Crystal; Symmetry; Functional; Remark; Compression modulus [GPa]; observed
NbNiSi2; P4/nmm; DFT-PBEsol; -; 185; -
Na2LiNb3Rh3In3; Imm2; DFT-r2SCAN; -; 136; -
Al2SnTe; I-42d; DFT-PBEsol; -; 46; -
Ti2V2Ir; I4/mmm; PET-OMAD-S (machine-learned potential); -; 173; -
CsTiTe2; C2/c; DFT-HSE06; -; 11; -
Y3Ru2Au; P4/mmm; DFT-PBEsol; -; 113; -
Se5S3; P1; r²SCAN+D3(BJ); -; 14; -
HfTi2Ge2; P4/mbm; PET-OMAD-S (machine-learned potential); -; 127; -
TaRuAu; I4mm; DFT-PBEsol; -; 231; -
Sb2TeSeBr2; Pm; HSE06+D3; -; 18; -
Zr3Ir2NiZnAl2; Amm2; DFT-PBEsol; -; 166; -
ordered Cs0.5Rb0.5CdSb0.75As0.25; I4mm; MACE-MPA-0 (machine-learned potential); -; 17; -
Sn2TiS4Se2; C2/m; r²SCAN+D3(BJ); -; 35; -
Ba2SnO4; Ama2; rigid-ion Morse (force field); doubtful: it relaxed to a cell whose proportions differ from the given one's by over 8%; 44; -
Ni5Cu4; I4/mmm; MACE-MPA-0 (machine-learned potential); -; 162; -
A15 Mo3Si; Pm-3n; DFT-r2SCAN; -; 265; -
CoPd2Ni4; R3m; SevenNet-l3i5 (machine-learned potential); -; 193; -
W3Mo2Ni; Amm2; DFT-PBEsol; -; 285; -
HfTi2VSe8; P2/m; rVV10; -; 39; -
MgPt4Pd4; I4/mmm; DFT-PBEsol; -; 214; -
scheelite-type CaMoO4; -; DFT-PBEsol; -; 82; bulk modulus = 81.5 GPa (scheelite, 298 K, isothermal, K' fixed at 4, high-pressure X-ray diffraction)
CaMgCu; Pbcm; DFT-PBEsol; -; 42; -
Hg3Zn3Se3STe2; Cm; Stillinger-Weber (force field); -; 61; -
YUBi2; P4/mmm; DFT-PBEsol; -; 64; -
ordered FeAsSb0.5P0.5; C2/m; PET-OMat-S (machine-learned potential); -; 125; -
Sr2CdO3; Immm; DFT-PBEsol; -; 90; -
Ta4NbGe3; I4/mcm; DFT-PBEsol; -; 208; -
K2LaBiSe4; P2/m; DFT-r2SCAN; -; 35; -
B3AlNAs2P; Amm2; DFT-PBEsol; -; 146; -
Pd8SnSb2; C2/m; PET-MAD-S 1.6 (machine-learned potential); -; 129; -
Sc5BiSe4; Immm; SevenNet-0 (machine-learned potential); -; 75; -
Hf6ReW2Pt3; Cmmm; PET-OMat-S (machine-learned potential); -; 179; -